With rev-vdW-DF2, we obtain for cyclo[CCHCHCHCH] adsorbed on N-terminated ε-TaN(10-11) a d<sub>min</sub>(C–Ta), adsorbate C to surface Ta of 2.25 Å, a longest C-C bond length in the adsorbate of 1.47 Å and a longest C-H bond length in the adsorbate of 1.10 Å.